Calculations on KO6Sn2Y (Amm2) (7.5 GPa) with GLLB-SC yield a computed band gap Eg of 4.21 eV.
Calculations on GaN2Y (P3m1) with HSE06 yield a computed band gap Eg of 1.92 eV.
In experiments on unstrained PbTe (Fm-3m), the band gap is 0.3 eV (298 K). With HSE03, we obtain for rocksalt PbTe (+1% axial strain in the [001] direction) a computed band gap Eg of 1.10 eV.
With r2SCAN, we obtain for GeO8SiW2 (Pmmm) (+4.5% shear, axes [001] and [100]) a computed band gap Eg of 0.00 eV.
With HSE06@PBE, we obtain for Mg3Cd4HgS8 (Pm) a computed band gap Eg of 2.42 eV.
With HSE06@PBE, we obtain for Al2LaO6Y (Imm2) (+1.5% isotropic strain within the (001) plane) a computed band gap Eg of 6.13 eV.
With PBEsol, we obtain for AsB2Sb (P-4m2) a computed band gap Eg of 0.73 eV.
As measured, unstrained CoSb2 (P21/c) has a band gap of 0.17 eV (thermal gap). With PBEsol, we obtain for orthorhombic CoSb2 (+1% axial strain in the [010] direction) a computed band gap Eg of 0.00 eV.